DFT results

InN (11-20) surface, otherwise clean, reaction H2(g) + C2H5* → H* + C2H6(g) (exchange with a surface group; the molecule's H atom bonds to the surface group's C atom, and the rest of the molecule stays on the surface) at a surface In atom, N-H at a neighbouring site, 1.40 nm² periodic surface cell
functional: HSE06-D3(BJ)//r2SCAN+rVV10
remark: not checked against measurements
E_a (relative to the adsorbed state): 1.54 eV
apparent activation energy (TS relative to the separated reactants): 1.36 eV
reverse reaction barrier relative to the adsorbed product state: 1.97 eV
overall energy barrier including desorption (largest rise from any state to a later one): 1.54 eV

gas-phase dissociative ionization e⁻ + Fe(CO)4(NMe3) → Fe(CO)4 + NMe3⁺ + 2 e⁻
functional: ωB97M-V//ωB97X-D3(BJ)
remark: not checked against measurements; the double hybrid and the other functionals disagree; a ground state's spin is unsure
thermodynamic energy threshold E_thr at 0 K: 8.75 eV

wurtzite gallium nitride [P63mc], Be–Be defect pair (Be_Ga–Be_Ga), charge -1, Cs symmetry, atom: the defect's Be with the shorter distance to its nearest N, with 3 N as neighbours
functional: r²SCAN
single-atom spring constant k_max along the stiffest direction with all other atoms clamped: 14.7 eV/Å²
on-site IFC (intermediate axis, other atoms fixed): 13.8 eV/Å²
on-site IFC (softest axis, other atoms fixed): 6.72 eV/Å²

WSi2 [I4/mmm], K on Si's site
functional: PBEsol on r2SCAN geometries
remark: not checked against measurements; may not be converged with the cell's size
defect formation energy of dissolved K, chemical potentials fixed by bulk K and bulk Si: 6.95 eV

the reaction chd* → cyclo[CH2CHCHCHCHCH]* + H* on Mo(110) precovered with 10.7 F per nm², 1.12 nm² cell, chd: 1,3-cyclohexadiene
functional: harmonic transition-state theory on RPBE//rev-vdW-DF2
remark: the layer rearranges into a higher form than its reference, and a lower one may exist; the layer has a lower arrangement that the search missed; may be too fast, as any rise to the separated fragments isn't counted
log10 k_fwd (s⁻¹) at 200 °C: 10.9
log10 k_fwd (s⁻¹) at 300 °C: 11.3
log10 k_fwd (s⁻¹) at 400 °C: 11.6

ordered ZnSe0.25S0.75 [P-43m], Nb on the Zn site (Nb_Zn), ordered alloy
functional: DD-RSH-CAM
remark: less sure for a partly filled d or f shell
(3+/2+) charge transition level above the VBM: 0.41 eV
(3+/2+) charge transition level below the CBM: 3.30 eV
(2+/1+) charge transition level above the VBM: 0.93 eV
(2+/1+) charge transition level below the CBM: 2.77 eV
(1+/0) charge transition level above the VBM: 2.91 eV
donor ionization energy (1+/0): 0.80 eV

BAs (space group F-43m) doped with 5.7×10²⁰ cm⁻³ Zn occupying 1.56% of the B sublattice, periodic array of neutral dopants, at the undoped r2SCAN lattice, no spin-orbit coupling
functional: HSE06 on r2SCAN geometries
remark: not checked against measurements
E_V(doped) − E_V(undoped) with the host cores aligned: 0.197 eV
Bloch character retained by the valence band edge: 83 %
proportion of the VBM wavefunction residing on Zn: 4.4 %
host-core-aligned shift of the conduction band minimum (CBM) with doping: 0.035 eV
unfolded spectral weight of the conduction band minimum: 98 %
proportion of the CBM wavefunction residing on Zn: 0.7 %

bare InP(110), reacted SF6 (split into F3S (with no bond to the surface), 2 × F (on In) and F (on P)), coverage 0.68 per nm²
functional: r2SCAN on r2SCAN+rVV10 geometries
remark: other products may be lower
change in vacuum level on adsorption (after minus before): -0.02 eV

interstitial fluorine just below the aluminum-terminated (100) surface of NiAl, 1.5 F atoms/nm², lowest-energy site within 2.15 Å below the surface
functional: RPBE on rescaled rev-vdW-DF2 geometries
remark: the same calculation in rev-vdW-DF2 missed its lab check on pure metals
energy relative to adsorbed F: 4.14 eV

V_O + H near the interface of o-Hf0.5Zr0.5O2(100) on amorphous Al2O3, 0.0 Å deep in a-Al2O3, measured from interface 1
functional: r²SCAN
remark: one site in one model; a lower structure may be missing; the passivant doesn't stay bonded at the defect; binding against interstitial H probably comes from the glass's unlike sites, not an attraction; its depth differs with its charge; not checked against measurements
binding energy (positive if bound) relative to interstitial H 6.5 Å into the orthorhombic Hf0.5Zr0.5O2 (Fermi level at mid-gap of orthorhombic Hf0.5Zr0.5O2): 0.80 eV

near-interface V_Si at the polar faces of 4H-SiC under nitrided SiO2, 0.6 Å into the 4H-SiC from interface 1, the Si face, (0001), of 4H-SiC against nitrided SiO2, at a site bonded to 3 C + 1 N
functional: HSE
remark: one site in one model; the defect moves or rebonds away from this site
net magnetic moment (spin only) in charge state +2: 0.00 μ_B
minimum cross-vacancy N-C distance, q = +2: 1.35 Å

reaction ZrCp2Cl2* + H* → ZrCpCl2* + CpH* on Al-terminated D023-ZrAl3(110)
functional: RPBE//rev-vdW-DF2
remark: this method puts whole depositions too far uphill
reaction energy relative to isolated adsorbed species, without coadsorbate interactions: -0.02 eV

tetragonal P42/nmc Hf0.25Zr0.75O2 with Ga substituting 6.25% of the cation sites and charge-compensating vacancies on 1.56% of the O sites, fully relaxed, single Zr23Hf7Ga2O63 SQS
functional: HSE
remark: not checked against measurements
computed E_gap (counting any defect levels): 5.6 eV

fluorite calcium fluoride, O–La defect pair (O_F–La_Ca), charge 0, C3v symmetry, local vibrational mode: the only one, mainly a stretch of La-O
functional: RPBE at r2SCAN's lattice
ω_harm: 548 1/cm

wurtzite ZnO [P63mc], Ag on Zn's site next to Mg on Zn's site, charge 0, spin 1/2, about C1 symmetry, nucleus: O with 3 Zn at 1.94 Å and 1 Ag at 2.29 Å, 2.29 Å from the atom with the most spin
functional: DD-PBE0 on HSE06 geometries
a_iso(¹⁷O): -10.8 MHz
axial component of the ¹⁷O hyperfine tensor, (A∥ − A_iso)/2: -10.3 MHz
¹⁷O nuclear quadrupole coupling e²Qq/h: 1.06 MHz
∫(ρ↑ − ρ↓) dV over the atom's Voronoi cell: 0.058 electrons

adsorbed CH3C(CH2)C(CH3)CH3 on Al/Ru-terminated RuAl(110)
functional: rev-vdW-DF2
Bader net charge Q_ads: -0.44 e
ΔΦ upon adsorption (1 adsorbate per 1.01 nm²): -0.84 eV
maximum harmonic vibrational wavenumber of the adsorbate: 3023 1/cm

bare β-Ga2O3(010), ordered monolayer of the sulfonic acid C18H38O3S (R-SO3H → RSO3* + H*, R = octadecyl, H* on a surface anion), 1.46 molecules per nm², 1 per cell
functional: rev-vdW-DF2
remark: this kind of calculation missed its lab check; such tilts were far too large
tail tilt angle θ from the surface normal: 75 deg

Sn-doped layered hexagonal ZnO with charge-compensating cation vacancies (Sn on 2.08%, vacancies on 2.08% of cation sites), layers held flat, fully relaxed, single Zn46SnO48 SQS
functional: r2SCAN+rVV10
effective CN of Zn: 4.3
mean Zn bond length: 2.017 Å
effective CN of Sn: 5.0
mean Sn bond length: 2.005 Å
effective CN of O: 4.2
mean O bond length: 2.017 Å

luzonite Ga0.75Al0.25As, Ag in an interstitial position (Ag_i), ordered compound, μ_i set to the pure elements
functional: rev-vdW-DF2 with HSE06 band edges
remark: a lower state may be missing; not checked against measurements
E_form (E_F at midgap): 2.07 eV
defect charge state q (E_F at midgap): 1 e

4H-SiC [P63mc], Sc on Si's site next to interstitial O, 4H polytype, charge +1, spin 1, on the quasi-cubic site of Si, about C1 symmetry, nucleus: O with 1 C at 1.37 Å, 1 Si at 1.68 Å and 1 Sc at 2.03 Å, part of the defect, 1.37 Å from the atom with the most spin
functional: r2SCAN on HSE06 geometries
remark: the ground state is unsure; in a test radical the isotropic part was over 25% off the all-electron value
a_iso(¹⁷O): -11.8 MHz
axial component of the ¹⁷O hyperfine tensor, (A∥ − A_iso)/2: -5.51 MHz

amorphous In-Ga-Zn oxide (In:Ga:Zn = 1:4:1), O atom (bonded to 3 Ga; 2.80 Å from the defect) at interstitial H (charge -1; as a hydroxyl; nearest metals Ga at 2.3 Å, Ga at 2.4 Å, Ga at 2.6 Å, Ga at 2.7 Å and Ga at 2.8 Å)
functional: LAK on r2SCAN geometries
remark: such values missed their lab check; a learned potential made the glass; metals trap two of the electrons, and in HSE06 such forms are almost never as stable as charge +1; includes a lasting rearrangement of the glass
¹⁷O quadrupole coupling C_Q (eQV_zz/h): 2.97 MHz

O vacancy near the HfSiO4-on-Si(001) interface after F addition to the defect, a-HfSiO4, 0.4 Å from interface 1 = upper Si(001) surface in contact with HfSiO4
functional: HISS
remark: one site in one model; not checked against measurements
energy released on binding a free F atom, with the defect in charge state +1 both before and after: 6.11 eV
binding energy relative to an isolated F atom with the Fermi level at Si midgap (positive = bound): 5.55 eV
fluorine binding energy referenced to the free atom for a Fermi level at the silicon conduction band edge (positive when bound): 4.85 eV

amorphous SiO2 of ordinary density, built by bond switching, one Cl2 molecule
functional: transition-state theory on rev-vdW-DF2 on r2SCAN+rVV10 geometries
remark: not checked against measurements; the glass is a bond-switching model; uncertain by an order of magnitude or more; a real film may be far more permeable
lg P at 200 °C (permeability P in mol/(m·s·Pa), dilute permeant, median over 5 cells): -33.8
lg P at 400 °C (permeability P in mol/(m·s·Pa), dilute permeant, median over 5 cells): -28.5
lg P at 900 °C (permeability P in mol/(m·s·Pa), dilute permeant, median over 5 cells): -23.0

amorphous phase of GeS2, reaction S-S + HCl → S-Cl + H-S of one molecule with one S-S bond, at one 2.06 Å bond picked for a low product, with the attacked S bonded to 1 S and 1 Ge, and the leaving S to 1 S and 1 Ge at an angle of 114° to the bond, in the product
functional: r2SCAN+rVV10
remark: a learned potential made the glass
Bader atomic charge Q of the attacked sulfur centre: -0.09 e
net Bader charge on the departing S: -0.37 e
QTAIM charge of the molecule's Cl atom: -0.25 e
net atomic charge of the transferred H from Bader analysis: 0.05 e

ZrSi2 [Cmcm], antisite disorder, long-range order parameter 0.49, where 1 is ordered and 0 random
functional: LDA on PBEsol geometries
remark: the lattice partly rebuilt itself on relaxing; a cell changed shape, which a film might not allow; not fully relaxed
electronic density of states at the Fermi energy, N(E_F): 0.44 states/(eV atom)
excess energy per atom over the defect-free crystal: 0.354 eV/atom

OH/H-terminated AlN(10-10) (one OH on each surface Al, one H on each surface N), band of the Si-O stretch of O bonded to Al and Si (mixed with the Al-O stretch of O bonded to Al and Si; one mode per cell) at the reacting site after the step O-H* + SiMe3(NMe2) → O-SiMe3* + HNMe2, cell area 0.9 nm²
functional: GGA-PBEsol
remark: the product may have lower forms
harmonic vibrational wavenumber ν̃: 1004 1/cm

Hf(HBr)(NH2)Br2 adsorbed on Hf/N-terminated HfN(100)
functional: RPBE//rev-vdW-DF2
remark: the same calculation in rev-vdW-DF2 missed its lab check; a structure isn't fully relaxed; a bond is so stretched that an adsorbate may be little more than its pieces; some starts fell apart, so it may be short-lived
formation energy (reference phases: Hf(s), HBr(g), NH3(g), H2(g)): -4.91 eV

zinc-blende GaP [F-43m], Cu on Ga's site, net spin 2 μB at charge 0 and 1 μB at charge -1
functional: HISS
remark: such values missed their lab check
PL band width W(0 K) for electron capture by the 0 state: 0.13 eV
full width at half maximum of the emission band at 0 K for hole capture at charge -1: 0.13 eV

elementary step SiH3N(CH3)2* → N(CH3)2* + SiH3* over the Si termination of NbSi2(10-12) in the presence of preadsorbed niobium (16.9 atoms/nm²), surface cell area 1.53 nm²
functional: r2SCAN+rVV10//rev-vdW-DF2
remark: the same calculation in rev-vdW-DF2 missed its lab check on clean surfaces' barriers; the surface itself rearranges; the layer rearranges into a lower form than its reference; an adsorbed state may be short-lived; it may split as it lands; counts from the reactant's rearranged layer; the layer is metastable; only an estimate, as no saddle converged
reaction barrier measured from the adsorbed reactant: 0.16 eV

diamond-cubic Si (Fd-3m) with 3.12% of its atoms replaced by Be (1.5×10²¹ cm⁻³), periodically doped with neutral impurities, r2SCAN cell parameters from before doping, excluding SOC
functional: LAK on r2SCAN geometries
remark: not checked against measurements
E_V(doped) − E_V(undoped) with the host cores aligned: 0.349 eV
Bloch character retained by the valence band edge: 90 %
proportion of the VBM wavefunction residing on Be: 7.6 %
host-core-aligned shift of the conduction band minimum (CBM) with doping: 0.195 eV
unfolded spectral weight of the conduction band minimum: 98 %
proportion of the CBM wavefunction residing on Be: 1.0 %

gas-phase dissociation La(iPr-fmd)3 → La(iPr-fmd)2 + iPr-fmd, iPr-fmd: N,N'-diisopropylformamidinato
functional: ωB97M-V//ωB97X-D3(BJ)
remark: not checked against measurements
dissociation energy at 0 K: 5.13 eV

InAl3As4 [P-43m], Bi on Al's site, an ordered alloy
functional: HSE
maximum stable charge state, q_max: 2 e
q_min (lowest stable charge state): 0.00 e